DFT results

HMnPd$_4$ (#123) (transition: Néel) was studied in r2SCAN disordered spins, where its mean-field Néel temperature T_N from disordered spin configurations equals 182 K.